First-principles data

| Crystal | System | Functional | Remark | Energy relative to the monoclinic film [meV per formula unit] |
|---|---|---|---|---|
| antipolar Pbca phase of Hf0.5Zr0.5O2 with 6.25% Si substitution on the cation sublattice | Hf15Zr15Si2O64 SQS supercell, one configuration, matched to the polar phase's (001) plane at +2% biaxial strain, own lowest-energy orientation | HSE06 on r²SCAN+rVV10 geometries | not checked against measurements | 127.6 |